First-principles data

beta-trisilicon tetranitride in P6_3/m, boron at the silicon position, charge 0, spin 1/2, about Cs symmetry, nucleus: N with 3 Si at 1.74 to 1.75 Å, 2.81 Å from the atom with the most spin, mean of 2 alike
functional: DD-PBE0 on HSE06 geometries
isotropic hyperfine parameter A_iso of ¹⁴N: 5.70 MHz
¹⁴N anisotropic hyperfine constant b (A∥ = a + 2b): 4.84 MHz
e²Qq/h (¹⁴N): -1.53 MHz
N↑ − N↓ in the atom's Voronoi cell: 0.083 electrons